Computed values

CrP2Se6 in R3, -3% biaxial strain in the (0001) plane by r²SCAN+rVV10 -> density of states within about 0.2 eV of the Fermi level 0.482 states/eV per atom, spin polarisation near the Fermi level 66.95 %, largest spin moment on one atom 2.957 μB, energy relative to the unstrained cell 13.66 meV/atom, mean in-plane stress, positive in tension -3.087 GPa
Pt7Pd in Fm-3m, at 12 GPa by revTPSS -> density of states within about 0.2 eV of the Fermi level 1.759 states/eV per atom